First-principles data

When an interstitial iron atom (Fe(i)) in zinc-blende BN (charge -1, 1 unpaired electron, no free-carrier scattering, 1e20 defects/cm³) is calculated with r²SCAN + T-matrix and Boltzmann transport (remark: this method missed its lab check on dopants that give free carriers; the defect's scattering is probably a little low; leaves out scattering by the defect's spin or reorientation; may not be converged in the phonon mesh), the phononic thermal conductivity k_ph at 200 K is 344 W/mK, the phononic thermal conductivity k_ph at 400 K is 201 W/mK and the phononic thermal conductivity k_ph at 600 K is 179 W/mK. When an interstitial boron atom (B(i)) in tetragonal GeO2 (charge +3, no free-carrier scattering, 1e20 defects/cm³, averaged over directions) is calculated with PBEsol (partly with r²SCAN force constants) + T-matrix and Boltzmann transport (remark: the same calculation in r2SCAN missed its lab check on dopants that give free carriers; the defect's scattering is probably a little low), the phononic thermal conductivity k_ph at 200 K is 48.9 W/mK, the phononic thermal conductivity k_ph at 400 K is 24.7 W/mK and the phononic thermal conductivity k_ph at 600 K is 16.7 W/mK. When an oxygen dopant on an antimony site (OSb) in AlSb (charge +1, O relaxed off the site, no free-carrier scattering, 1e20 defects/cm³) is calculated with r²SCAN + T-matrix and Boltzmann transport (remark: this method missed its lab check on dopants that give free carriers; the defect's scattering is probably a little low), the phononic thermal conductivity k_ph at 200 K is 18.1 W/mK, the phononic thermal conductivity k_ph at 400 K is 11.8 W/mK and the phononic thermal conductivity k_ph at 600 K is 9.19 W/mK. When Fe on Al's site in wurtzite AlN (P63mc) (charge +2, 3 unpaired electrons, no free-carrier scattering, 1e20 defects/cm³, averaged over directions) is calculated with r²SCAN + T-matrix and Boltzmann transport (remark: this method missed its lab check on dopants that give free carriers; the defect's scattering is probably a little low; leaves out scattering by the defect's spin or reorientation; rough, as its electronic state depends on the k-points; the force constants are rough), the phononic thermal conductivity k_ph at 200 K is 167 W/mK, the phononic thermal conductivity k_ph at 400 K is 97.7 W/mK and the phononic thermal conductivity k_ph at 600 K is 72.5 W/mK.